Simulation summary

Compound & Symmetry & Case & Theory & Computed VBM–CBM gap [eV] \\
\hline
2H-CrS$_2$ & P6$_3$/mmc, No. 194 & - & r2SCANh & 1.3 \\
AgSn & Cmcm, No. 63 & - & optB88-vdW & 0.0 \\
V$_2$CuRuNi$_2$Ga$_2$ & C222, No. 21 & - & SG4 & 0.0 \\
Sr$_2$LaNbO$_6$ & C2/m, No. 12 & on the lattice of Ba2LaNbO6 & HSE & 4.6 \\
YCuW2O8 & P-1 & - & evGW0@r2SCAN & 2.6 \\
Al$_4$Se$_4$BrClI$_2$ & P1, No. 1 & on the lattice of Al4Te4BrClI2 & GW (G0W0 from r2SCAN) & 4.1 \\
AgIn$_2$AsSe$_2$ & I$\bar{4}$m2, No. 119 & - & HSE & 0.6 \\
ZrFeRhGa & F$\bar{4}$3m, No. 216 & at 9 GPa & GGA-PBEsol & 0.0 \\
ScRuGa & P$\bar{6}$2m, No. 189 & - & HSE & 0.0 \\
NbS & P-6m2 & - & WC & 0.0 \\
Nb$_3$CN$_2$ & Amm2, No. 38 & - & HSE & 0.0 \\
ZrSc & Pmma, No. 51 & 1 + 1 superlattice & HSE & 0.0 \\
NbIrCo$_4$ & F$\bar{4}$3m, No. 216 & - & PBEsol+DMFT & 0.0 \\
SrNi$_2$Si$_2$N & I4/mmm, No. 139 & - & HSE & 0.0 \\
LaC$_8$ & P6/mmm, No. 191 & - & r2SCAN+rVV10 & 0.0 \\
BeCN2 & I-4m2 & at 5 GPa & GW (G0W0 from HSE06) & 6.5 \\